Computed values

Q: What does HSE06 + transition-state theory with r2SCAN prefactors give for H interstitial in low-density amorphous InGaZnO4 (5.53 g/cm³) (structure 6, 168 atoms per cell) (remark: a learned potential made the glass; the activation energy is too high, to judge by measurements)?
A: The log10 of the defect's diffusivity in cm²/s (at 100 °C, Fermi level at the conduction band minimum, with trapping at charge -1) is -19.9, the log10 of the defect's diffusivity in cm²/s (at 200 °C, Fermi level at the conduction band minimum, with trapping at charge -1) is -16.3, the log10 of the defect's diffusivity in cm²/s (at 300 °C, Fermi level at the conduction band minimum, with trapping at charge -1) is -14.0 and the log10 of the defect's diffusivity in cm²/s (at 400 °C, Fermi level at the conduction band minimum, with trapping at charge -1) is -12.4.

Task: estimate the RPBE-D3//r2SCAN+rVV10 result for NEt3 adsorbed on Si(100)-(2×1), with one H on each dimer atom (non-dissociative adsorption, θ = 0.85 nm⁻²) (remark: not checked against measurements).
Answer: adsorption energy (negative if bound) -0.38 eV

Q: What does r²SCAN give for a C–vacancy defect pair (C_O–Va_O) in cubic scandium(III) oxide (lowest-energy state along the hop path) (remark: a rival form or path lies close; not checked against measurements)?
A: The lowest principal value of the elastic dipole (positive if it expands the crystal) (charge 0) is -10.0 eV, the middle principal value of the elastic dipole (positive if it expands the crystal) (charge 0) is 2.0 eV and the highest principal value of the elastic dipole (positive if it expands the crystal) (charge 0) is 6.8 eV.

Q: What does rev-vdW-DF2 give for cyclo[C(CH2CH3)(O)CHCHCHCHCH]_ad + O_ad → cyclo[C(CH2CH3)(O)CHCCHCHCH]_ad + OH_ad on the (0001) surface of Ru?
A: The C-H distance in the transition state (breaking bond) is 1.56 Å, the H-O distance in the transition state (forming bond) is 1.17 Å, the magnitude of the transition state's imaginary frequency (rigid slab) is 1286 cm-1, the net Bader charge on the adsorbate in the transition state is -1.53 e and the zero-point correction to the forward barrier is -0.17 eV.

Q: What does transition-state theory on ωB97M-V//r2SCAN+rVV10 give for the reaction O-[C3H9Si]* + Hf(MeCp)2Me2 → O-Hf(MeCp)2Me* + [C3H9Si]Me (Hf(MeCp)2Me2 = dimethylbis(methylcyclopentadienyl)hafnium) at a full inhibitor layer of (dimethylamino)trimethylsilane (bound by SiMe3(NMe2) + H* → SiC3H9* + C2H7N; 2.5 per nm²) on non-crystalline HfO2 with 6.7 surface OH groups per square nanometer (surface cell area 1.19 nm², p = 10 Pa) (remark: not checked against measurements; from a constrained structure, not a true saddle; one patch of a glass that a learned potential made; with estimated vibrations)?
A: The log10 of the rate constant of the reaction from the adsorbed state in s⁻¹ (250 °C) is -23.7.

Task: estimate the r2SCAN+rVV10 result for the reaction Hf(NMe2)4 → C8H23HfN4* + H* (by C-H scission; Hf(NMe2)4 = tetrakis(dimethylamido)hafnium) at a full inhibitor layer of aniline (bound by aniline → C6H6N* + ½ H2; 2.6 per nm²), less one molecule per cell, on bare Mo(110) (1.54 nm² cell) (remark: not checked against measurements).
Answer: transition-state energy (relative to the separated reactants) -0.64 eV, activation barrier (from the adsorbed state) 0.47 eV, shift of the transition-state energy by the inhibitor (inhibited less uninhibited surface, each at its best site) 2.60 eV and reaction energy (from the separated reactants to the adsorbed products) -1.80 eV

Q: What does harmonic transition-state theory on rev-vdW-DF2 give for the dissociation of adsorbed O3 into adsorbed O2 and O on Cl-precovered Rh(111) (6.0 Cl atoms per nm²) (supercell area of 1.01 nm²) (remark: this method missed its lab check on clean surfaces' barriers; an adsorbed state may be short-lived; it may split as it lands; the saddle has no imaginary mode on a rigid slab; the saddle is mainly another motion than the bond's breaking)?
A: The log10 of the forward rate constant in s⁻¹ (200 °C) is 11.2, the log10 of the forward rate constant in s⁻¹ (300 °C) is 11.5 and the log10 of the forward rate constant in s⁻¹ (400 °C) is 11.6.

Q: What does CCSD(T)//ωB97X-D3(BJ) give for the gas-phase dissociative ionization e⁻ + InH2(NMe2) → InH2 + NMe2⁺ + 2 e⁻ (remark: not checked against measurements; a ground state's spin is unsure; the ion is taken intact, though it has a lower isomer)?
A: The thermochemical threshold energy at 0 K is 11.75 eV.

Task: estimate the r2SCAN + Boltzmann transport with a constant relaxation time result for CaAuIn2 in Cmcm (r2SCAN cell and atomic positions, with b > c > a) (remark: this method missed its lab check on Hall coefficients for a constant mean free path).
Answer: ordinary weak-field Hall coefficient at 295 K (negative if electron-like) (field along a) 0.027 ×10⁻¹⁰ m³/C, ordinary weak-field Hall coefficient at 295 K (negative if electron-like) (field along b) 4.85 ×10⁻¹⁰ m³/C, ordinary weak-field Hall coefficient at 295 K (negative if electron-like) (field along c) 4.54 ×10⁻¹⁰ m³/C and ordinary weak-field Hall coefficient at 295 K (negative if electron-like) (averaged over directions) 3.14 ×10⁻¹⁰ m³/C

Q: What does HSE give for an interstitial N2 in amorphous InGaZnO_x (In:Ga:Zn = 4:1:1) (mean of sites neighboring voids, εF at the CBM, chemical potential set by N2 gas) (remark: a learned potential made the glass; not checked against measurements; without dispersion)?
A: The formation energy (charge 0) is 1.34 eV.

Task: estimate the transition-state theory on optB88-vdW//r2SCAN+rVV10 result for the reaction Ru(tmm)(CO)3 → Ru(tmm)(CO)2* + CO (Ru(tmm)(CO)3 = tricarbonyl(trimethylenemethane)ruthenium) at a full inhibitor layer of (dimethylamino)trimethylsilane (bound by SiMe3(NMe2) + H* → SiC3H9* + C2H7N; 3.9 per nm²), less one molecule per cell, on non-crystalline Ta2O5 with 4.7 surface OH groups per square nanometer (surface cell area 1.27 nm², p = 10 Pa) (remark: not checked against measurements; one patch of a glass that a learned potential made; the slab has a lower form; with estimated vibrations).
Answer: Arrhenius activation energy of the reaction from the adsorbed state (250 °C) 1.97 eV, log10 of the rate constant of the reaction from the adsorbed state in s⁻¹ (250 °C) -6.2, log10 of the reverse rate constant in s⁻¹ (250 °C) 11.4 and log10 of the reaction probability per collision (250 °C) -18.5

Q: What does transition-state theory on rev-vdW-DF2//r2SCAN+rVV10 give for the reaction O-[C6H15Si]* + MoCl5 → O-MoCl4* + [C6H15Si]Cl at a full inhibitor layer of butyl(dimethylamino)dimethylsilane (bound by SiMe2(nBu)(NMe2) + H* → SiC6H15* + C2H7N; 2.1 per nm²) on non-crystalline SiO2 with 4.1 surface OH groups per square nanometer (surface cell area 1.45 nm², p = 10 Pa) (remark: not checked against measurements; an unconfirmed saddle; one patch of a glass that a learned potential made; the separated products may be too high; the slab has a lower form; with estimated vibrations)?
A: The log10 of the net rate per site in s⁻¹, ignoring competing reactions (250 °C) is -18.3, the log10 of the net rate per site in s⁻¹, ignoring competing reactions (400 °C) is -14.3 and the log10 of the net rate per site in s⁻¹, ignoring competing reactions (550 °C) is -11.8.